{"compound": "the reaction Ru(acac)2(CO)2* + O* → Ru(acac)(CO)2* + CH3C(O)2CHC(CH3)O* on Ru(0001) precovered with 5.0 O per nm²", "system": "1.59 nm² cell, acac: acetylacetonate", "method": "RPBE//rev-vdW-DF2", "remark": "a lower path, on which other bonds change too, may exist; only an estimate, as no saddle converged; the clean surface's cell may differ in width; the clean surface's value is doubtful", "E_TS(covered) − E_TS(clean), both relative to the gas phase [eV]": 1.38}